DFT results

## Ni on the Si site at the coincidence interface between tetragonal WSi₂(110) and Ti-terminated TiN(111), most favorable segregation site, 1 solute per 0.71 nm², supercell with 4:9 surface cells, rotation angle 0.2°, in-plane strains in TiN of 1.2% and 0.4%
r2SCAN meta-GGA results
remark: an idealized interface, with no sites tried inside the TiN
distance between the nickel solute and its closest silicon neighbor: 2.40 Å
distance between the nickel solute and its closest titanium neighbor: 2.56 Å
distance between the nickel solute and its closest tungsten neighbor: 2.66 Å
Bader charge of the Ni solute: -0.59 e
μ_Hirshfeld(Ni solute): 0.00 μ_B
Voronoi volume of the Ni solute: 13.8 Å3